First-principles data

B1WC gives BaCa3S4 (Cmmm) (Imma order) a theoretical energy gap of 3.16 eV.